With r2SCAN+U, we obtain for FeIn3Ti2O10 (P21) a me* (⊥ ab) of 0.34 m₀, an effective electron mass in the b direction of 0.44 m₀ and an effective electron mass in the a direction of 0.47 m₀.
With r2SCAN+rVV10, we obtain for C₂H₆N₄S (P1̄, No. 2) an effective mass of electrons (18° from the normal to the a–c plane) of 3.1 m₀, an effective mass of electrons at an angle of 16° to the crystallographic a axis of 3.9 m₀ and an electron effective mass along a direction 2° from the reciprocal axis c* of 28 m₀.
With r2SCAN+rVV10, we obtain for CsRbPb₂Bi₂ (Imm2, No. 44) an effective electron mass in the a direction of 0.073 m₀, an effective electron mass in the b direction of 2.4 m₀ and an electron effective mass along the c axis of 4.1 m₀.
Calculations on C₁₂H₁₀CdCl₂N₆S₂ (P2/c, No. 13) with r2SCAN+rVV10 yield an electron effective mass along the c axis of 1.3 m₀ and an effective electron mass in the b direction of 4.2 m₀.